{"compound": "trigonal ordered In0.25Al0.75Sb", "space_group": "P3m1", "method": "HISS", "calculated energy band gap [eV]": 1.51}
{"compound": "trigonal Al2Mg2S3Te2", "space_group": "P-3m1", "system": "-2.4% (0001) biaxial strain", "method": "r2SCAN+D3(BJ)", "lowest zone-center optical phonon frequency (negative if imaginary) [cm-1]": 31.76}
{"compound": "rhombohedral NiRu3Sc2", "space_group": "R-3m", "method": "PET-OMat-S (machine-learned potential)", "bulk modulus [GPa]": 178}
{"compound": "trigonal W2ZrTa3C3", "space_group": "P3m1", "method": "HISS", "near-Fermi-level density of states (DOS, window half-width ≈ 0.2 eV) [states/eV per atom]": 0.359}
{"compound": "cubic InAuZr", "space_group": "F-43m", "system": "at the lattice parameters of TiAuIn", "method": "GW (G0W0 from r2SCAN)", "calculated smallest valence-to-conduction band gap at the same k-point [eV]": 1.030}
{"compound": "monoclinic AlLuBr6", "space_group": "C2", "method": "r2SCAN+D3(BJ)-ATM+SOC", "remark": "doubtful", "effective mass of electrons [mₑ]": 0.77}
{"compound": "BaGeAs2O8", "space_group": "C2/m", "method": "r²SCAN", "ΔHf [eV/atom]": -1.93}
{"compound": "monoclinic ThLaN2I", "space_group": "P21/m", "system": "pressure: 2 GPa", "method": "r²SCAN", "remark": "without LO-TO splitting", "highest Γ-point phonon frequency [cm-1]": 608}
{"compound": "monoclinic Sb3GaS4Te2", "space_group": "Cm", "method": "LDA", "effective mass of electrons [mₑ]": 0.37}
{"compound": "Ta4Mo3", "space_group": "P6/mmm", "system": "on the lattice of Ta4Cr3", "method": "rVV10", "calculated energy band gap [eV]": 0.00}
{"compound": "cubic AuPd4Hf", "space_group": "F-43m", "method": "GGA-PBEsol", "isotropically averaged Drude plasma energy [eV]": 4.128, "direction-averaged resistivity scaling figure of merit (ρ0λ) [10⁻¹⁶ Ω m²]": 14.54, "polycrystalline Poisson's ratio ν (Hill average)": 0.335, "speed of sound (longitudinal, polycrystalline) [km/s]": 4.596, "transverse elastic wave velocity in the polycrystal [km/s]": 2.290, "Debye temperature derived from elastic moduli [K]": 303.2}
{"compound": "Ta4Mo5", "space_group": "P-3m1", "method": "MACE-MPA-0 (machine-learned potential)", "remark": "without LO-TO splitting", "highest Γ-point phonon frequency [cm-1]": 222}